Computed values

compound	symmetry	system	method	result
orthorhombic Al3Au2RhZrHf2	Amm2, orthorhombic	neutral hydrogen in an interstitial position, 36 atoms per supercell	r2SCAN+SOC	electronic DOS in a window of about ±0.4 eV centered on the Fermi energy 0.433 states/eV per atom
tetragonal intermetallic MgSn3	I4/mmm, tetragonal	indium incorporated on the tin sublattice (site 2 of 2), 1 out of 24	BEEF-vdW	electronic DOS in a window of about ±0.4 eV centered on the Fermi energy 0.488 states/eV per atom
Nb2AlC MAX phase	P63/mmc	Cr substituting for Al, 1 in 8	DFT (PBEsol)	electronic DOS in a window of about ±0.4 eV centered on the Fermi energy 0.430 states/eV per atom; spin polarisation of the electronic states near the Fermi level 2.24 %; total spin moment ms of the cell 2.732 Bohr magnetons; maximum local spin moment 2.971 Bohr magnetons
Ti3Ta3Si4	C2	Ga substituting for Si (site 3 of 3), 1 in 12	DFT (r2SCAN)	electronic DOS in a window of about ±0.4 eV centered on the Fermi energy 0.363 states/eV per atom